Computed values

tetragonal Ni2SSe in No. 115 by DFT-r2SCAN -> ρ_calc 5.579 g/cm³, ⟨d_NN⟩ 2.225 Å, cell length a 3.387 Å, lattice parameter c 5.927 Å, avg. NN distance at the Ni site (4 neighbors) 2.251 Å
CH4N2S in P21/c by r2SCAN+D3(BJ) -> hole conductivity effective mass (directional harmonic mean) 3.344 m0